Computed values

According to r²SCAN+SOC, cubic CaTiIrGa intermetallic in F-43m, cubic has a volume of 16.6 Å³/atom.
According to DFT (r2SCAN), N substituting for B (site 3 of 3) in GdB4 in P4/mbm (1 in 32) has a substitution energy of 2.42 eV.
According to r²SCAN+SOC, a (10-10) slab of trigonal Ba2Pt4InSn intermetallic in P-3m1, trigonal (film 4.0 angstroms in thickness) has a density of states within about 0.2 eV of the Fermi level of 0.551 states/eV per atom.
At the hybrid DFT (HSE06) level, a neutral Co vacancy in FrCoBr3 in P63/mmc (30-atom cell) shows a computed gap between filled and empty levels of 0.573 eV, a net spin moment of the cell of 17 μB and a largest spin moment on one atom of 2.862 μB.
At the Stillinger-Weber (force field) level, monoclinic ZnCd3Te3Se in Cm, monoclinic shows a bulk modulus of 48 GPa.
At the DFT-PBEsol level, Cu4Zn2SiGeSe8 in Amm2 shows an energy of mixing from Cu2ZnGeSe4 and Cu2ZnSiSe4 in the I-42m structure of 1.142 meV/atom.
At the HISS level, the (010) surface of SrCuCo2F8 in Cmmm (10.8 Å film) shows a largest spin moment on one atom of 2.742 μB.
At the HSEsol level, orthorhombic Rh6NiPt intermetallic in Cmmm, orthorhombic shows a computed band gap of 0.00 eV.